Computed values

a Si-centred dangling bond with C₃ back-bonds near the nitrogen-incorporated SiO2/4H-SiC polar-face interfaces (0.7 Å into the 4H-SiC from interface 1, the Si face, (0001), of 4H-SiC against nitrided SiO2, total charge 0, reaction: Si-H → bare Si + H on a nearby anion) was studied in RPBE + transition-state theory with a kT/h prefactor (remark: one path at one site in one model; the same calculation in HSE06 missed its lab check), where its log10(k_f/s⁻¹) with zero-point energy correction at 125 °C equals -32.9, its log10(k_f/s⁻¹) with zero-point energy correction at 400 °C equals -14.0, its zero-point-corrected log10 of the reverse reaction rate in s⁻¹ at 125 °C equals 10.3 and its zero-point-corrected log10 of the reverse reaction rate in s⁻¹ at 400 °C equals 11.6.
Within B2GP-PLYP-D3(BJ)//ωB97X-D3(BJ), the fragmentation of an isolated V(NH2)2 molecule into V(NH2)⁻ and NH2 upon electron attachment (remark: not checked against measurements) is found to have a minimum energy thermochemically required for the reaction at 0 K of 3.19 eV.
Within ωB97X-D3(BJ), the pre-reaction complex of the gas-phase ligand exchange RhCl(PF3)2 + BH3 → RhH(PF3)2 + BH2Cl (singlet) is found to have a B-Cl internuclear distance for the bond formed in going from reactants to products of 3.62 angstrom and a Mayer bond order for the boron–chlorine bond established in the course of the reaction of 0.03.
the gas-phase reaction HfCp2Cl2 + Si(NH2)3 → HfCp2Cl + SiCl(NH2)3 (second reactant: a molecular model of a K centre, which is a threefold Si with an unpaired electron; surface modeled: silicon nitride) was studied in PW6B95-D3(BJ)//ωB97X-D3(BJ) (remark: not checked against measurements; a far lower saddle may exist; strong spin-orbit coupling is left out), where its enthalpy barrier at 298 K with respect to the free reactants on the doublet potential energy surface equals 3.1 kJ mol⁻¹.
The reaction Si-H + HF → Si-F + H2 of one molecule with one Si-H bond in hydrogenated amorphous silicon, with 10% H (modelled as H12Si108) (at one 1.49 Å bond picked for a low transition state, with the attacked Si bonded to H at 1.49, H at 1.49, Si at 2.30 and Si at 2.30 Å, and the leaving H to Si at 1.49 Å, the 1st of 2 such) was studied in PBE0-D3(BJ) on r2SCAN+rVV10 geometries (remark: a learned potential made the glass; the highest of 2 saddles), where its theoretical E_g(Γ) at the transition state equals 2.11 eV.
the lithium–antimony neutral-atom pair in isolation (lowest electronic state found, relative to the separate atoms) was studied in scalar-relativistic ωB97M-V (remark: not checked against measurements), where its interatomic potential energy U(r) at r = 0.1 Å equals 10194.9 eV, its interatomic potential energy U(r) at r = 0.125 Å equals 7035.9 eV, its interatomic potential energy U(r) at r = 0.15 Å equals 5133.1 eV, its interatomic potential energy U(r) at r = 0.2 Å equals 3058.5 eV, its interatomic potential energy U(r) at r = 0.25 Å equals 1959.4 eV and its interatomic potential energy U(r) at r = 0.3 Å equals 1300.2 eV.
Within r2SCAN+rVV10, the reaction Hf(NMe2)4 → C8H23HfN4* + H* (by C-H scission; Hf(NMe2)4 = tetrakis(dimethylamido)hafnium) at a full inhibitor layer of acetylacetone (enol) (bound by Hacac → C5H7O2* + ½ H2; 2.7 per nm²), less one molecule per cell, on bare Cu(111) surface (1.48 nm² cell) (remark: the inhibitors move aside, over an unknown barrier) is found to have an atoms-in-molecules (AIM) charge of the reacting C atom at the transition state of 0.50 e and an atoms-in-molecules (AIM) charge of the reacting H atom at the transition state of -0.24 e.
A magnesium–phosphorus defect pair (Mg_Si–P_Si) in α-quartz silica (P3_221) (charge 0, spin 1/2, about C1 symmetry, nucleus: P with 4 O at 1.48 to 1.55 Å, part of the defect, 4.16 Å from the atom with the most spin) was studied in HSE06 (remark: HSE06, which gave the structure, may spread the hole too far), where its atomic spin population (Voronoi partitioning) equals 0.000 electrons.
Within scalar-relativistic CCSD(T), an isolated pair of neutral Mg and Ba atoms (lowest electronic state found, head-on collision, by centre-of-mass energy) (remark: not checked against measurements) is found to have a closest-approach distance at 1000 eV of 0.542 angstrom and a closest-approach distance at 3000 eV of 0.3626 angstrom.
cleavage of fluorine from surface-bound SiF4, with SiF3 and F both staying adsorbed, on tetragonal MoSi2(112) terminated by silicon was studied in rev-vdW-DF2 (remark: this method missed its lab check; DFT didn't follow the whole path), where its intrinsic activation energy of the surface step, from the adsorbed reactant equals 0.83 eV and its transition-state energy referenced to the vapor-phase reactant equals 0.61 eV.
the bond scission of adsorbed CF2O that gives CF2* and O* on ruthenium (0001) was studied in rev-vdW-DF2 (remark: this method missed its lab check), where its intrinsic activation energy of the surface step, from the adsorbed reactant equals 0.73 eV and its transition-state energy referenced to the vapor-phase reactant equals -0.15 eV.
Within r2SCAN, a Ga atom (bonded to 5 O; 3.24 Å from the defect) at an O vacancy holding one H (charge +1; as H on metal; the missing O was bonded to 3 In and 1 Ga; nearest metals Ga at 1.8 Å, In at 2.3 Å, In at 2.4 Å, Ga at 3.2 Å and In at 3.3 Å) in non-crystalline In-Ga oxide of metal composition In:Ga = 1:1 (remark: such values missed their lab check; a learned potential made the glass) is found to have a ⁷¹Ga NMR quadrupolar coupling parameter C_Q of -14.5 MHz and a quadrupolar asymmetry parameter η_Q of 0.35.
Within r2SCAN + defect scattering theory, carbon on the silicon site (C_Si) in VSi2 (vanadium disilicide) (P6_222) (remark: not checked against measurements; only the initial slope, as a whole at.% may add far less) is found to have an orientationally averaged specific residual resistivity (dilute limit) of 15.9 μΩ cm per at.%, a dρ_0,a/dc (c → 0) of 20.0 μΩ cm per at.% and an out-of-plane (c-axis) residual resistivity per at.%, dilute limit of 7.61 μΩ cm per at.%.
Within ωB97X-D3(BJ), gaseous AlF3(C2H4)⁻ (doublet, rearranged, anion of: (ethylene)trifluoroaluminium) is found to have a Hirshfeld charge q(Al) of 0.50 e, a Hirshfeld (stockholder) charge of each F atom of -0.38 e, a Hirshfeld spin density on Al of 0.07 and a Hirshfeld spin population on each F atom of 0.01.
A Ga atom (bonded to 5 O; to 4 O without the defect; 3.55 Å from the defect) at an O vacancy holding one H (charge -1; as H on metal; the missing O was bonded to 3 Ga; nearest metals Ga at 1.3 Å, Ga at 1.6 Å, Ga at 2.6 Å, Ga at 3.5 Å and Ga at 3.5 Å) in amorphous Ga2O3 was studied in LAK on r2SCAN geometries (remark: such values missed their lab check; a learned potential made the glass; metals trap two of the electrons, and in HSE06 such forms are almost never as stable as charge +1), where its ⁷¹Ga NMR quadrupolar coupling parameter C_Q equals 31.6 MHz.
Within optB88-vdW//rev-vdW-DF2, the elementary step AlH3F* + TiF3* → TiHF3* + AlH2F* on Al-terminated Al3Ti(110) (remark: this method puts whole depositions too far uphill) is found to have an energy change of the surface reaction, each species adsorbed on its own of -0.64 eV.
gaseous SiF3Cl (name: chlorotrifluorosilane) was studied in ωB97M-V//ωB97X-D3(BJ), where its silicon 3s content of the orbital containing the added electron in the relaxed negative ion equals 35 %, its silicon 3p content of the orbital containing the added electron in the relaxed negative ion equals 23 %, its chlorine 3p content of the orbital containing the added electron in the relaxed negative ion equals 20 %, its fluorine 2p content of the orbital containing the added electron in the relaxed negative ion equals 13 %, its excess-electron orbital weight outside the occupied free-atom shells (relaxed anion) equals 8 % and its r.m.s. radius of the attached electron's orbital in the geometry-optimised anion equals 1.9 angstrom.
An O atom (bonded to 1 In, 1 Ga and 1 Zn; 3.48 Å from the defect) at interstitial H (charge -1; as H on metal; nearest metals In at 1.9 Å, Ga at 2.0 Å, Zn at 2.6 Å, Ga at 3.1 Å and Zn at 3.4 Å) in amorphous InGaZnO4 was studied in HSE06 on r2SCAN geometries (remark: such values missed their lab check; a learned potential made the glass; usually not the lowest form at this charge; the sign means little, as η is near 1), where its nuclear quadrupole coupling constant C_Q of ¹⁷O equals 3.40 MHz.
Within transition-state theory on rev-vdW-DF2//r2SCAN+rVV10, the reaction O-H* + Hf(NMe2)4 → O-Hf(NMe2)3* + HNMe2 (Hf(NMe2)4 = tetrakis(dimethylamido)hafnium) at a full inhibitor layer of acetic acid (bound by AcOH + OH* → C2H3O2* + H2O; 5.7 per nm²), less one molecule per cell, on (0001) surface of wurtzite CoO bearing 5.7 bridging OH groups per square nanometre, representing cobalt native oxide (1.40 nm² cell, gas at 10 Pa) (remark: not checked against measurements; this method nearly closes the oxide's gap; with estimated vibrations) is found to have a log10(r_net / s⁻¹) per site at 150 °C, competing reactions neglected of -16.3, a log10(r_net / s⁻¹) per site at 250 °C, competing reactions neglected of -14.6 and a log10(r_net / s⁻¹) per site at 350 °C, competing reactions neglected of -13.4.
Within a collision-limit estimate on CCSD(T)//PBE0-D3(BJ), the gas-phase reaction WCl2(OH)4 → WCl2(OH)3 + OH (remark: not checked against measurements) is found to have a common logarithm of an upper bound on the high-pressure-limit rate constant in s⁻¹ at 200 °C of -15.6, a common logarithm of an upper bound on the high-pressure-limit rate constant in s⁻¹ at 300 °C of -9.7 and a common logarithm of an upper bound on the high-pressure-limit rate constant in s⁻¹ at 400 °C of -5.6.
the reaction W((CH3)3CN)2(CH3NCH2)(N(CH3)2)* → W((CH3)3CN)2(N(CH3)2)* + CH3NCH2* on Si-terminated tetragonal WSi2(112) was studied in RPBE//rev-vdW-DF2 (remark: the barrier may be too low, as DFT didn't follow the whole path), where its intrinsic activation energy of the surface step, from the adsorbed reactant equals 0.38 eV.
Within HSE06, Ti replacing Zn, plus added H, near the interface of an amorphous HfO2 layer on amorphous InGaZn4O7 (2.0 Å into the amorphous InGaZn4O7 from interface 1) (remark: one site in one model; an unsure charge correction; not checked against measurements) is found to have a passivation reaction energy referenced to H2 molecules, with the Fermi level at mid-gap of amorphous InGaZn4O7 (negative = exothermic) of -1.90 eV.
Within LC-ωPBE-D3(BJ)/SMD//B3LYP-D4 with no outer waters, the aqueous conversion of [MoO2(H3SiO4)2(OH)]⁻ (trigonal bipyramidal, singlet, ligand bound by 2 O, protonated at O ×6) to [MoO2(H2SiO4)(H3SiO4)(H2O)]⁻ (octahedral, singlet, ligand bound by 3 O, protonated at O ×5) (balanced by liquid water; ligand, in any protonation state: silicate) (remark: not checked against measurements) is found to have a ΔG°(25 °C) of 1.0 kJ mol⁻¹.
Within r2SCAN with semicore states, an O atom (bonded to 2 In and 2 Zn at 2.02 to 2.21 Å) in amorphous In-Ga-Zn-O (In:Ga:Zn = 5:1:3) (defect-free, quenched sample 3) (remark: such values missed their lab check; a learned potential made the glass; the sign means little, as η is near 1) is found to have a nuclear quadrupole coupling constant C_Q of ¹⁷O of -2.23 MHz.